1. clean α-Al<sub>2</sub>O<sub>3</sub>(0001), F atom (in F4W; bonded to W, and to Al of the surface) of reacted WF6 (split into F4W (on Al and O) and 2 × F (on Al)), coverage 0.73 per nm²: r2SCAN+rVV10 (remark: other products may be lower) d(F–W) 2.16 Å, fluorine–aluminum bond distance to the surface 1.74 Å, vertical position with respect to the top non-H surface atom prior to adsorption 1.9 Å
2. Mo(110) (clean surface), F atom (in F4W; bonded to W) of the adsorbed product of the step WF5* → WF4* + F* (earlier: WF6 dissociates at its bond to F), coverage 0.89 per nm²: r2SCAN+rVV10 (remark: the product may have lower forms) d(F–W) 1.85 Å, vertical position with respect to the top non-H surface atom prior to adsorption 3.2 Å